When an O atom (bonded to 3 In; 2.67 Å from the defect) at an O vacancy with one H 2.6 Å away (charge -1; as H on metal; the missing O was bonded to 3 In; the metals nearest to the vacant site are In at 1.6 Å, In at 2.2 Å, In at 2.5 Å, In at 2.8 Å and Ga at 3.0 Å) in non-crystalline In-Ga oxide of metal composition In:Ga = 3:1 is calculated with DFT-r2SCAN (remark: not checked against measurements; a learned potential made the glass; it may ionize in a larger cell; metals trap two of the electrons, and in HSE06 such forms are almost never as stable as charge +1; without the cell's charged background, about 0.2 eV higher per unit of positive charge; with the core hole its sign may differ), the initial-state ΔBE(O 1s) vs. the O mean in the defect-free film is -0.27 eV and the O 1s binding energy shift without final-state effects, relative to the same atom in the absence of the defect is 0.05 eV.
We ran DFT-r2SCAN on an O atom (bonded to 1 In and 3 Zn; 3.40 Å from the defect) at an O vacancy with one H 3.2 Å away (charge -1; as H on metal; the missing O was bonded to 4 Zn; the metals nearest to the vacant site are Zn at 1.5 Å, Zn at 1.6 Å, Zn at 2.0 Å, Zn at 2.7 Å and Zn at 3.2 Å) in non-crystalline In-Zn oxide of metal composition In:Zn = 1:3 (remark: not checked against measurements; a learned potential made the glass; it may ionize in a larger cell; metals trap two of the electrons, and in HSE06 such forms are almost never as stable as charge +1; without the cell's charged background, about 0.2 eV higher per unit of positive charge; with the core hole its sign may differ) and found that its initial-state ΔBE(O 1s) vs. the O mean in the defect-free film is -0.20 eV and its O 1s binding energy shift without final-state effects, relative to the same atom in the absence of the defect is -0.20 eV.
When an O atom (bonded to 2 In, 1 Ga and 1 Zn; 2.71 Å from the defect) at interstitial H (charge -1; as a hydroxyl; nearest metals Ga at 2.4 Å, In at 2.5 Å, Ga at 2.7 Å, Zn at 2.7 Å and In at 2.7 Å) in amorphous In-Ga-Zn oxide (In:Ga:Zn = 2:1:1) is calculated with DFT-r2SCAN (remark: not checked against measurements; a learned potential made the glass; metals trap two of the electrons, and in HSE06 such forms are almost never as stable as charge +1; includes a lasting rearrangement of the glass; without the cell's charged background, about 0.2 eV higher per unit of positive charge; with the core hole its sign may differ), the initial-state ΔBE(O 1s) vs. the O mean in the defect-free film is 0.27 eV and the O 1s binding energy shift without final-state effects, relative to the same atom in the absence of the defect is -0.23 eV.
We ran DFT-r2SCAN on an O atom (bonded to 1 Ga and 3 Zn; 3.70 Å from the defect) at an O vacancy (charge 0; the missing O was bonded to 2 Ga and 1 Zn; nearest metals Ga at 1.7 Å, Zn at 1.7 Å, Ga at 2.4 Å, Ga at 3.2 Å and Ga at 3.5 Å) in non-crystalline Ga-Zn oxide of metal composition Ga:Zn = 2:1 (remark: not checked against measurements; a learned potential made the glass; with the core hole its sign may differ) and found that its initial-state ΔBE(O 1s) vs. the O mean in the defect-free film is 0.25 eV and its O 1s binding energy shift without final-state effects, relative to the same atom in the absence of the defect is -0.12 eV.
We ran DFT-r2SCAN on an O atom (bonded to 1 In, 1 Ga and 1 Zn; to 1 Ga and 2 Zn without the defect; 2.45 Å from the defect) at interstitial H (charge +1; as a hydroxyl; nearest metals Ga at 2.5 Å, Ga at 2.5 Å, Zn at 2.6 Å, In at 2.7 Å and In at 2.7 Å) in amorphous In-Ga-Zn oxide (In:Ga:Zn = 2:1:2) (remark: not checked against measurements; a learned potential made the glass; includes a lasting rearrangement of the glass; without the cell's charged background, about 0.2 eV higher per unit of positive charge; with the core hole its sign may differ) and found that its initial-state ΔBE(O 1s) vs. the O mean in the defect-free film is -0.28 eV and its O 1s binding energy shift without final-state effects, relative to the same atom in the absence of the defect is -0.45 eV.
We ran DFT-r2SCAN on an O atom (bonded to 4 In; 3.13 Å from the defect) at an O vacancy holding one H (charge +1; as H on metal; the missing O was bonded to 3 In and 1 Zn; nearest metals In at 2.1 Å, In at 2.2 Å, In at 2.6 Å, Zn at 3.3 Å and In at 3.4 Å) in non-crystalline In-Zn oxide of metal composition In:Zn = 5:1 (remark: not checked against measurements; a learned potential made the glass; without the cell's charged background, about 0.2 eV higher per unit of positive charge; with the core hole its sign may differ) and found that its initial-state ΔBE(O 1s) vs. the O mean in the defect-free film is -0.26 eV and its O 1s binding energy shift without final-state effects, relative to the same atom in the absence of the defect is 0.13 eV.
When an O atom (bonded to 1 Ga and 3 Zn; 3.00 Å from the defect) at an O vacancy holding one H (charge +1; as H on metal; the missing O was bonded to 1 Ga and 2 Zn; nearest metals Zn at 1.8 Å, Ga at 1.8 Å, Ga at 2.8 Å, Zn at 2.9 Å and Zn at 3.4 Å) in amorphous indium gallium zinc oxide with an atomic ratio of In:Ga:Zn = 1:3:6 is calculated with DFT-r2SCAN (remark: not checked against measurements; a learned potential made the glass; without the cell's charged background, about 0.2 eV higher per unit of positive charge; with the core hole its sign may differ), the initial-state ΔBE(O 1s) vs. the O mean in the defect-free film is 0.06 eV and the O 1s binding energy shift without final-state effects, relative to the same atom in the absence of the defect is 0.03 eV.
When an O atom (bonded to 2 In and 1 Zn; 3.92 Å from the defect) at an O vacancy with one H 3.9 Å away (charge -1; as H on metal; the missing O was bonded to 2 In and 1 Zn; the metals nearest to the vacant site are Ga at 1.1 Å, Zn at 1.8 Å, Zn at 2.0 Å, In at 3.3 Å and Zn at 3.4 Å) in amorphous indium gallium zinc oxide with an atomic ratio of In:Ga:Zn = 3:1:1 is calculated with DFT-r2SCAN (remark: not checked against measurements; a learned potential made the glass; it may ionize in a larger cell; metals trap two of the electrons, and in HSE06 such forms are almost never as stable as charge +1; without the cell's charged background, about 0.2 eV higher per unit of positive charge; with the core hole its sign may differ), the initial-state ΔBE(O 1s) vs. the O mean in the defect-free film is -0.30 eV and the O 1s binding energy shift without final-state effects, relative to the same atom in the absence of the defect is 0.08 eV.
We ran DFT-r2SCAN on an O atom (bonded to 2 In and 1 Ga; 2.86 Å from the defect) at an O vacancy holding one H (charge -1; as H on metal; the missing O was bonded to 3 In; nearest metals In at 1.9 Å, In at 2.0 Å, In at 2.4 Å, In at 3.0 Å and Ga at 3.5 Å) in amorphous indium gallium zinc oxide with an atomic ratio of In:Ga:Zn = 3:2:1 (remark: not checked against measurements; a learned potential made the glass; metals trap two of the electrons, and in HSE06 such forms are almost never as stable as charge +1; without the cell's charged background, about 0.2 eV higher per unit of positive charge; with the core hole its sign may differ) and found that its initial-state ΔBE(O 1s) vs. the O mean in the defect-free film is -0.34 eV and its O 1s binding energy shift without final-state effects, relative to the same atom in the absence of the defect is -0.17 eV.
We ran DFT-r2SCAN on an O atom (bonded to 2 In and 1 Ga; 2.62 Å from the defect) at an O vacancy with one H 3.9 Å away (charge -1; as H on metal; the missing O was bonded to 1 In, 2 Ga and 1 Zn; the metals nearest to the vacant site are Ga at 1.8 Å, In at 2.0 Å, In at 2.2 Å, Zn at 2.5 Å and In at 3.2 Å) in amorphous indium gallium zinc oxide with an atomic ratio of In:Ga:Zn = 1:2:1 (remark: not checked against measurements; a learned potential made the glass; the structure isn't a minimum in HSE06; metals trap two of the electrons, and in HSE06 such forms are almost never as stable as charge +1; without the cell's charged background, about 0.2 eV higher per unit of positive charge; with the core hole its sign may differ) and found that its initial-state ΔBE(O 1s) vs. the O mean in the defect-free film is -0.54 eV and its O 1s binding energy shift without final-state effects, relative to the same atom in the absence of the defect is -0.21 eV.
When an O atom (bonded to 1 In, 1 Ga and 1 Zn; 3.14 Å from the defect) at an O vacancy holding one H (charge +1; as H on metal; the missing O was bonded to 2 In and 1 Ga; nearest metals Ga at 1.7 Å, In at 2.2 Å, In at 2.3 Å, Ga at 3.0 Å and Zn at 3.1 Å) in amorphous InGaZnO4 with a low mass density of 4.75 g cm⁻³ is calculated with DFT-r2SCAN (remark: not checked against measurements; a learned potential made the glass; without the cell's charged background, about 0.2 eV higher per unit of positive charge; with the core hole its sign may differ), the initial-state ΔBE(O 1s) vs. the O mean in the defect-free film is -0.43 eV and the O 1s binding energy shift without final-state effects, relative to the same atom in the absence of the defect is -0.44 eV.
When an O atom (bonded to 2 Ga and 1 Zn; 3.69 Å from the defect) at an O vacancy (charge +2; the missing O was bonded to 2 Ga and 1 Zn; nearest metals Ga at 2.0 Å, Ga at 2.1 Å, Zn at 2.5 Å, Ga at 3.3 Å and Ga at 3.4 Å) in non-crystalline Ga-Zn oxide of metal composition Ga:Zn = 1:1 is calculated with DFT-r2SCAN (remark: not checked against measurements; a learned potential made the glass; without the cell's charged background, about 0.2 eV higher per unit of positive charge; with the core hole its sign may differ), the initial-state ΔBE(O 1s) vs. the O mean in the defect-free film is 0.17 eV and the O 1s binding energy shift without final-state effects, relative to the same atom in the absence of the defect is 0.13 eV.
When an O atom (of a hydroxyl; neighbours In at 2.22 Å (which has 6 O), In at 2.24 Å (7 O), In at 2.35 Å (6 O); H at 0.984 Å; 0.98 Å from the defect) at interstitial H (charge +1; as a hydroxyl; nearest metals Ga at 2.4 Å, In at 2.6 Å, In at 2.7 Å, In at 2.9 Å and Ga at 3.1 Å) in non-crystalline In-Ga oxide of metal composition In:Ga = 1:2 is calculated with DFT-r2SCAN (remark: not checked against measurements; a learned potential made the glass; without the cell's charged background, about 0.2 eV higher per unit of positive charge; with the core hole its sign may differ), the initial-state ΔBE(O 1s) vs. the O mean in the defect-free film is 0.43 eV and the O 1s binding energy shift without final-state effects, relative to the same atom in the absence of the defect is 0.71 eV.
When an O vacancy holding one H (charge +1) in amorphous indium gallium zinc oxide with an atomic ratio of In:Ga:Zn = 5:1:3 is calculated with DFT-r2SCAN (remark: not checked against measurements; a learned potential made the glass; without the cell's charged background, about 0.2 eV higher per unit of positive charge; with the core hole its sign may differ; some sites aren't minima in HSE06; some sites include a lasting rearrangement of the glass), the O 1s core-level shift ΔEB in the initial-state approximation, averaged over all O within 4 Å of the defect and referenced to those atoms without the defect (mean value for 18 sites) is 0.07 eV, the ΔBE(O 1s) (initial state, with defect minus without for the same atoms, mean over O at r ≤ 4 Å from the defect, min over 18 sites) is -0.11 eV and the ΔBE(O 1s) (initial state, with defect minus without for the same atoms, mean over O at r ≤ 4 Å from the defect, max over 18 sites) is 0.18 eV.
When an O atom (bonded to 2 In and 1 Ga; 2.69 Å from the defect) at interstitial H (charge -1; as H on metal; nearest metals Ga at 1.6 Å, In at 2.1 Å, Ga at 3.0 Å, Ga at 3.1 Å and Ga at 3.4 Å) in non-crystalline In-Ga oxide of metal composition In:Ga = 2:1 is calculated with DFT-r2SCAN (remark: not checked against measurements; a learned potential made the glass; usually not the lowest form at this charge; without the cell's charged background, about 0.2 eV higher per unit of positive charge; with the core hole its sign may differ), the initial-state ΔBE(O 1s) vs. the O mean in the defect-free film is -0.69 eV and the O 1s binding energy shift without final-state effects, relative to the same atom in the absence of the defect is -0.12 eV.
We ran DFT-r2SCAN on an O atom (bonded to 3 Ga; 3.06 Å from the defect) at interstitial H (charge -1; as a hydroxyl; nearest metals Ga at 2.4 Å, Ga at 2.4 Å, Ga at 2.6 Å, Ga at 2.6 Å and Ga at 2.6 Å) in amorphous Ga2O3 (remark: not checked against measurements; a learned potential made the glass; metals trap two of the electrons; includes a lasting rearrangement of the glass; without the cell's charged background, about 0.2 eV higher per unit of positive charge; with the core hole its sign may differ) and found that its initial-state ΔBE(O 1s) vs. the O mean in the defect-free film is 0.29 eV and its O 1s binding energy shift without final-state effects, relative to the same atom in the absence of the defect is -0.30 eV.
We ran DFT-r2SCAN on an O atom (bonded to 3 Ga; 2.94 Å from the defect) at an O vacancy holding one H (charge +1; as H on metal; the missing O was bonded to 4 Ga; nearest metals Ga at 1.9 Å, Ga at 2.2 Å, Ga at 2.3 Å, Ga at 2.5 Å and Ga at 3.3 Å) in non-crystalline In-Ga oxide of metal composition In:Ga = 1:5 (remark: not checked against measurements; a learned potential made the glass; without the cell's charged background, about 0.2 eV higher per unit of positive charge; with the core hole its sign may differ) and found that its initial-state ΔBE(O 1s) vs. the O mean in the defect-free film is 0.14 eV and its O 1s binding energy shift without final-state effects, relative to the same atom in the absence of the defect is 0.27 eV.
When an O atom (bonded to 3 In; 1.74 Å from the defect) at interstitial H (charge -1; as a hydroxyl; nearest metals In at 2.3 Å, Zn at 2.4 Å, In at 2.5 Å, In at 2.7 Å and In at 2.9 Å) in amorphous In-Ga-Zn oxide (In:Ga:Zn = 10:1:1) is calculated with DFT-r2SCAN (remark: not checked against measurements; a learned potential made the glass; it may ionize in a larger cell; metals trap two of the electrons, and in HSE06 such forms are almost never as stable as charge +1; includes a lasting rearrangement of the glass; without the cell's charged background, about 0.2 eV higher per unit of positive charge; with the core hole its sign may differ), the initial-state ΔBE(O 1s) vs. the O mean in the defect-free film is -0.06 eV and the O 1s binding energy shift without final-state effects, relative to the same atom in the absence of the defect is 0.21 eV.
We ran DFT-r2SCAN on an O atom (bonded to 2 In and 1 Zn; 3.02 Å from the defect) at an O vacancy (charge +2; the missing O was bonded to 2 In and 2 Zn; nearest metals Zn at 2.2 Å, In at 2.5 Å, In at 2.6 Å, Zn at 2.7 Å and Zn at 3.1 Å) in non-crystalline In-Zn oxide of metal composition In:Zn = 1:2 (remark: not checked against measurements; a learned potential made the glass; without the cell's charged background, about 0.2 eV higher per unit of positive charge; with the core hole its sign may differ) and found that its initial-state ΔBE(O 1s) vs. the O mean in the defect-free film is 0.23 eV and its O 1s binding energy shift without final-state effects, relative to the same atom in the absence of the defect is 0.15 eV.
We ran DFT-r2SCAN on an O atom (bonded to 1 In and 3 Zn; 3.87 Å from the defect) at an O vacancy holding one H (charge -1; as H on metal; the missing O was bonded to 1 In and 3 Zn; nearest metals Zn at 2.2 Å, Zn at 2.2 Å, Zn at 2.2 Å, In at 2.3 Å and Zn at 2.7 Å) in non-crystalline In-Zn oxide of metal composition In:Zn = 1:1 (remark: not checked against measurements; a learned potential made the glass; it may ionize in a larger cell; metals trap two of the electrons, and in HSE06 such forms are almost never as stable as charge +1; without the cell's charged background, about 0.2 eV higher per unit of positive charge; with the core hole its sign may differ) and found that its initial-state ΔBE(O 1s) vs. the O mean in the defect-free film is 0.04 eV and its O 1s binding energy shift without final-state effects, relative to the same atom in the absence of the defect is 0.24 eV.
When an O atom (bonded to 2 In and 1 Zn; 3.06 Å from the defect) at an O vacancy holding one H (charge +1; as H on metal; the missing O was bonded to 3 In; nearest metals In at 2.0 Å, In at 2.1 Å, In at 2.4 Å, Ga at 3.1 Å and Zn at 3.3 Å) in amorphous indium gallium zinc oxide with an atomic ratio of In:Ga:Zn = 2:3:1 is calculated with DFT-r2SCAN (remark: not checked against measurements; a learned potential made the glass; without the cell's charged background, about 0.2 eV higher per unit of positive charge; with the core hole its sign may differ), the initial-state ΔBE(O 1s) vs. the O mean in the defect-free film is -0.23 eV and the O 1s binding energy shift without final-state effects, relative to the same atom in the absence of the defect is 0.19 eV.
When an O atom (bonded to 1 Ga and 3 Zn; 2.74 Å from the defect) at an O vacancy holding one H (charge -1; as H on metal; the missing O was bonded to 1 Ga and 3 Zn; nearest metals Ga at 1.8 Å, Zn at 2.1 Å, Zn at 2.2 Å, Zn at 2.8 Å and Zn at 3.2 Å) in amorphous Ga-Zn oxide (Ga:Zn = 1:2) is calculated with DFT-r2SCAN (remark: not checked against measurements; a learned potential made the glass; metals trap two of the electrons, and in HSE06 such forms are almost never as stable as charge +1; without the cell's charged background, about 0.2 eV higher per unit of positive charge; with the core hole its sign may differ), the initial-state ΔBE(O 1s) vs. the O mean in the defect-free film is 0.24 eV and the O 1s binding energy shift without final-state effects, relative to the same atom in the absence of the defect is -0.19 eV.
When an O atom (bonded to 4 Zn; 3.18 Å from the defect) at an O vacancy (charge 0; the missing O was bonded to 3 In and 1 Zn; nearest metals Zn at 1.8 Å, In at 1.8 Å, In at 2.5 Å, In at 2.7 Å and Zn at 3.8 Å) in amorphous In-Zn oxide (In:Zn = 2:1) is calculated with DFT-r2SCAN (remark: not checked against measurements; a learned potential made the glass; with the core hole its sign may differ), the initial-state ΔBE(O 1s) vs. the O mean in the defect-free film is 0.30 eV and the O 1s binding energy shift without final-state effects, relative to the same atom in the absence of the defect is -0.11 eV.
When an O atom (bonded to 4 Zn; 3.11 Å from the defect) at interstitial H (charge -1; as H on metal; nearest metals Zn at 1.6 Å, Zn at 1.8 Å, Zn at 2.7 Å, Zn at 3.0 Å and Ga at 3.1 Å) in amorphous indium gallium zinc oxide with an atomic ratio of In:Ga:Zn = 1:1:4 is calculated with DFT-r2SCAN (remark: not checked against measurements; a learned potential made the glass; usually not the lowest form at this charge; without the cell's charged background, about 0.2 eV higher per unit of positive charge; with the core hole its sign may differ), the initial-state ΔBE(O 1s) vs. the O mean in the defect-free film is 0.27 eV and the O 1s binding energy shift without final-state effects, relative to the same atom in the absence of the defect is 0.05 eV.